Within r2SCAN+rVV10, ordered CdSe0.5Te0.5(100) surface (Pmn21) (6.7 Å film) is found to have an ionization energy of 5.70 eV. SrMgSn(010) surface (Pnma) (7.3 Å film) was studied in r²SCAN, where its ionization energy equals 3.59 eV. Within HSE, Ba2ZnSn(010) surface (P21/m) (9.6 Å film) is found to have an ionization energy of 2.59 eV. RbNaS(100) surface (P4/nmm) (11.6 Å film) was studied in HSE, where its ionization energy equals 4.21 eV. Cs2CaCdI6(10-10) surface (P-3m1) (21.4 Å film) was studied in r2SCAN+D4, where its ionization energy equals 5.72 eV. Within HSE12s, In2ZrF6(010) surface (C2/m) (3.9 Å film) is found to have an ionization energy of 7.54 eV. Within HSE, Al3PAs2(10-10) surface (P63mc) (6.9 Å film) is found to have an ionization energy of 5.90 eV. Within HSE, the V_S^{0} defect (site 3 of 5) in a sheet of Hf2TiS5Se (27-atom cell) is found to have an ionization energy of 5.68 eV. MgSnF6(11-20) surface (R-3) (10.6 Å film) was studied in r²SCAN, where its ionization energy equals 9.92 eV. The (100) surface of CoI2O6 (P21) (10.8 Å film) was studied in r²SCAN, where its ionization energy equals 5.35 eV. Within r2SCAN+rVV10, CuZnGaSe3(010) surface (Cm) (4.0 Å film) is found to have an ionization energy of 5.27 eV. GaB2P3(100) surface (Imm2) (5.1 Å film) was studied in N12, where its ionization energy equals 5.41 eV.